{"compound": "H2* → 2 H* on EtCp-precovered Ru(0001) (1.3 EtCp/nm²)", "system": "surface cell area 1.59 nm²", "method": "r²SCAN+rVV10//rev-vdW-DF2", "remark": "the same calculation in rev-vdW-DF2 missed its lab check on clean surfaces' barriers; the clean surface's cell may differ in width", "energy of the transition state less that on the clean surface, both relative to the gas [eV]": 0.04}
{"compound": "reaction Mo(PhEt)2* → Mo(cyclo[C(CHCH3)CHCHCHCHCH])(PhEt)* + H* on Mo(110) precovered with 9.1 O per nm²", "system": "1.75 nm² cell, PhEt: ethylbenzene", "method": "r²SCAN+rVV10//rev-vdW-DF2", "remark": "the same calculation in rev-vdW-DF2 missed its lab check on clean surfaces' barriers; it binds differently on the clean surface; the clean surface's cell may differ in width", "energy of the transition state less that on the clean surface, both relative to the gas [eV]": 0.83}